## hafnium(IV) oxide (HfO₂) in Pca2₁, interstitial O paired with interstitial O, charge -4, at a 3-fold site of O, C1 symmetry, local vibrational mode: the only one found about its light atoms
DFT (r2SCAN) results
remark: may lie within the host's longitudinal optical band
share of the mode's kinetic energy (on a nearby O): 0.25
share of the mode's kinetic energy (on the defect's O with the longer distance to its nearest Hf): 0.20
share of the mode's kinetic energy (on an O 2.33 Å from the defect's O): 0.16
share of the mode's kinetic energy (on an O 2.52 Å from the defect's O): 0.04
share of the mode's kinetic energy (on an O 2.55 Å from the defect's O): 0.04
share of the mode's kinetic energy (on the defect's O with the shorter distance to its nearest Hf): 0.03

## wurtzite aluminium nitride in P6₃mc, antisite Al on the N sublattice, spin-polarized, total moment 0 μB at charge state +4 and 1 μB at charge state +3
DFT (r2SCAN) results
remark: the same atoms are lower as another defect; one charge is never the lowest (negative U); an unsure charge correction
mass-weighted displacement ΔQ between the charge states (+4/+3): 5.07 amu^½ Å
largest displacement of an atom between the charge states (+4/+3): 0.74 Å

## 2H-moly disulfide, N dopant on a S site paired with a Re dopant on a Mo site, 2H polytype, at the measured lattice, charge 0, Cs symmetry, local vibrational mode: the highest of 4
DFT (r2SCAN) results
share of the mode's kinetic energy (on the defect's N): 0.89
angle of the motion from the c axis (for the defect's N): 18 degrees

## indium substituting for hafnium near the interface of amorphous HfO₂ on amorphous InGa₃Zn₂O₈, distance to interface 2 = 5.7 Å, in a-HfO₂, O coordination number 7
TASK results
remark: one site in one model; a metastable level in HSE06; the glass itself may hold the carrier; involves a charge at which the stack's own anions bond to each other; not converged with the cell's size; the same calculation in HSE06 missed its lab check
transition level above valence band of amorphous InGa3Zn2O8 (+1/0): 0.44 eV